Calculated properties

Task: estimate the r²SCAN result for Li₂Ca₄Si₄O₁₃ (P-1).
Answer: formation energy per atom -3.15 eV per atom

Task: estimate the r²SCAN result for the (0001) surface of Lu2Zn17 (R-3m).
Answer: r²SCAN adsorption energy E_ads of molecularly adsorbed N₂ -0.51 eV

Q: What does r2SCAN+rVV10 give for K₃SmBr₆ (R3)?
A: The bulk modulus B_0 is 16 GPa.

Task: estimate the r²SCAN result for a S interstitial defect (Sᵢ) in TaNb₄C₄ (I4/m) (remark: with one C atom pushed out of its site).
Answer: ΔV on adding one S atom 13.8 Å^3

Task: estimate the r²SCAN result for LaMnO(AsO₄) (P-1).
Answer: modulus of rigidity (G) 19 GPa and Young's modulus E 53 GPa

Q: What does r²SCAN give for Ag13Ga2 (P-1)?
A: The r²SCAN adsorption energy of H₂O is -0.25 eV, the r²SCAN adsorption energy of NH₃ is -0.49 eV and the H₂O adsorption energy minus NH₃ adsorption energy with the r2SCAN meta-GGA functional is 0.237 eV.

Q: What does HSE06 give for La₂₄Ti₇SbO₄₈ (Cm) (remark: the magnetic order is undecided)?
A: The maximum local magnetic moment is 0.58 μ_B, the magnetic polarization J is 0.03 T and the energy gain of the FM state over the most stable alternative spin configuration is 0.0 meV per magnetic atom.

Task: estimate the PBEsol result for Hf24VGe15 (Imm2).
Answer: V/N 18.4 Å³/atom

Q: What does r²SCAN give for AuGe₄ (Ccce)?
A: The density is 8.51 g/cm³, the decomposition energy ΔE_d (compound minus competing phases) is 279 meV/atom, the atomization energy per atom is 3.51 eV per atom and the DOS at E_F is 0.39 per eV per atom.

Q: What does r²SCAN give for the (331) surface of face-centered cubic Ru?
A: The WF is 4.50 eV.
Experimentally, Ru (P63/mmc) has a work function of 4.6 eV (polycrystal).

Task: estimate the a calculation of effective masses (r2SCAN on HSE06's structure, without spin-orbit coupling) result for ordered In₀.₅Al₀.₅N (Pna2₁).
Answer: conduction-band density of states effective mass 0.22 m_e, DOS effective mass m_d* for holes 2.71 m_e, average hole effective mass 1.99 m_e, smallest splitting between the lowest and next conduction bands near the conduction band minimum 2.54 eV, smallest principal value of the conduction-band effective mass tensor 0.22 m_e and electron effective mass in the heaviest direction 0.24 m_e

Q: What does r²SCAN give for the (116) surface of Mn₃Ni₇Ge₂ (I4/mmm)?
A: The r2SCAN-calculated hydrogen adsorption energy ΔE_H is -0.39 eV, the r2SCAN-calculated chlorine adsorption energy ΔE_Cl is -1.74 eV and the r2SCAN-calculated ΔΔE_ads(H − Cl) is 1.36 eV.

Task: estimate the r²SCAN result for a neutral In monovacancy (V_In) in shandite Co₃InSnS₂ (remark: unsure).
Answer: vacancy-induced change in total magnetic moment 0.00 μ_B

Task: estimate the r²SCAN result for TaCo2B2 (C2/m).
Answer: V/N 10.0 Å³/atom

Task: estimate the r2SCAN+rVV10 result for Li₂ZnSiS₄ (Pc).
Answer: modulus of rigidity (G) 23 GPa and Young's modulus E 60 GPa

Q: What does r²SCAN give for Li2CuPS4 (I-4)?
A: The calculated VBM–CBM gap is 2.39 eV.

Task: estimate the r²SCAN result for HfAl (Pnma).
Answer: bulk modulus B_0 120 GPa

Q: What does r2SCAN+rVV10 give for the (110) surface of chalcopyrite MgSnAs₂ (I-42d)?
A: The surface energy σ is 0.77 J m⁻².

Task: estimate the HSE06 result for Sr2FeWO6 (P21/c).
Answer: calculated minimum direct energy gap 2.12 eV, density 6.73 g/cm³ and decomposition energy ΔE_d (compound minus competing phases) -27 meV/atom

Q: What does r²SCAN give for HfNiSb (Pnma)?
A: The density is 11.43 g/cm³, the decomposition energy ΔE_d (compound minus competing phases) is 114 meV/atom, the atomization energy per atom is 5.07 eV per atom and the DOS at E_F is 0.48 per eV per atom.

Task: estimate the r2SCAN, against HSE06's band edges result for a Pt-on-Ga substitution (Pt_Ga) in GaTaO₄ (Pnc2).
Answer: donor ionization energy 1.76 eV, energy of the defect's acceptor level (E_VBM = 0) 3.77 eV and deepest defect transition level, from the nearer of the VBM and CBM 1.76 eV

Q: What does r²SCAN give for Cu₃VSe₄ (P-43m)?
A: The density is 5.33 g/cm³, the decomposition energy ΔE_d (compound minus competing phases) is -124 meV/atom and the atomization energy per atom is 3.88 eV per atom.

Task: estimate the HSE06 result for Bi3Al5O12 (Ia-3d).
Answer: calculated VBM–CBM gap 4.38 eV

Q: What does r²SCAN give for a neutral Sr monovacancy (V_Sr) in Sr₂La₂O₅ (Cmce) (Sr-rich conditions)?
A: The E_f is 7.66 eV.

Q: What does r2SCAN, against HSE06's band edges give for a Si-on-Te substitution (Si_Te) in chalcopyrite CuAlTe₂?
A: The energy of the defect's acceptor level (E_VBM = 0) is 0.13 eV and the deepest defect transition level, from the nearer of the VBM and CBM is 0.84 eV.

Task: estimate the r²SCAN result for Ac3Mg2Au3In (Amm2).
Answer: V/N 27.4 Å³/atom

Q: What does HSE06 with spin-orbit coupling give for BaGa₂SiSe₆ (P1)?
A: The HSE06 direct–fundamental gap difference including SOC is 0.14 eV and the HSE06 band gap reduction due to spin-orbit coupling is 0.08 eV.

Task: estimate the r²SCAN result for the (11-20) surface of RhCu₆ (R-3m) (remark: on (11−20), next to Cu and Rh).
Answer: DFT-r2SCAN energy of side-by-side H₂ dissociation products -1.18 eV

Q: What does r²SCAN give for the (01-11) surface of Rb₃ScV₂O₈ (P-3m1)?
A: The surface energy σ is 0.47 J m⁻².

Q: What does r2SCAN+rVV10 give for As₁₄Te₁₃S₈ (R-3)?
A: The calculated VBM–CBM gap is 0.68 eV.

Q: What does r²SCAN give for Zr4Ru7Ge6 (Im-3m)?
A: The V/N is 15.8 Å³/atom.

Q: What does r²SCAN give for the (10-10) surface of Zr4SiC3 (P63/mmc)?
A: The surface energy σ is 1.90 J m⁻².